Within DFT-PBE, the (110) surface of rock-salt ZrN (Fm-3m) (9.8 Å film) is found to have an electron work function of 2.77 eV. Experiment gives ZrN (Fm-3m) a work function of 3.9 eV.

A (110) film of TaAl (about 12 Å thick ({100} on the underlying cubic axes), with In for the outermost Al) was studied in DFT (LDA), where its electron work function equals 4.31 eV.

Within DFT (r2SCAN), the (001) surface of ZrTi4N5 (Immm) (7.6 Å film) is found to have an electron work function of 2.87 eV.

A (001) film of lutetium monosulfide (around 11 angstroms thick, outermost lutetium swapped out for yttrium) was studied in DFT-PBEsol, where its electron work function equals 2.51 eV.

a TaW(010) slab (Cmmm) (slab thickness = 13.8 Å) was studied in AM05, where its electron work function equals 4.72 eV.

A sheet of TiSSe (P3m1) (1 layer) was studied in optB88-vdW, where its electron work function equals 5.54 eV.

The (100) surface of bct Sn (I4/mmm) (9.9 Å film) was studied in DFT-PBEsol, where its electron work function equals 4.25 eV. When Sn (I41/amd) is measured, the work function is 4.4 eV ((100) face).

a CaFeCoP₂(100) slab (I-4m2) (slab thickness = 5.7 Å) was studied in DFT-PBE (remark: doubtful), where its electron work function equals 4.02 eV.

Within SCAN, a sheet of ZrMo₂S₆ (Cm) (thickness of 2 layers) is found to have an electron work function of 6.18 eV.

a ZrTa₃C₄(010) slab (P2₁/m) (slab thickness = 8.0 Å) was studied in DFT-PBE, where its electron work function equals 3.72 eV.

Within DFT (LDA), a silver subfluoride(11-20) slab (P-3m1) (slab thickness = 4.3 Å) is found to have an electron work function of 4.76 eV.

a VMoN₂(10-10) slab (P-3m1) (slab thickness = 4.8 Å) was studied in DFT-PBE, where its electron work function equals 4.58 eV.

Within PW91, a (001) film of nickel monosilicide (thickness ≈ 8 Å) is found to have an electron work function of 4.44 eV.

Within PBE+D3(BJ), a sheet of Al₂PbGeI₂ (P3m1) (thickness of 2 layers) (remark: doubtful) is found to have an electron work function of 3.86 eV.

an ordered Mg₂Si₀.₅Ge₀.₅(11-20) slab (R-3m) (slab thickness = 6.7 Å) was studied in DFT-PBEsol, where its electron work function equals 4.14 eV.

an Ag₂Ni₃Sn₂(010) slab (Cm) (slab thickness = 4.0 Å) was studied in DFT-PBEsol, where its electron work function equals 4.49 eV.